DFT results

| Formula | Space group | Functional | Largest lasting moment of a d shell in the paramagnet [μB] | Largest instantaneous moment of a d shell [μB] |
|---|---|---|---|---|
| tetragonal lanthanum cobalt platinum arsenide (La$_{2}$Co$_{3}$PtAs$_{4}$) | P-4m2 | PBEsol+DMFT | 0.882 | 1.570 |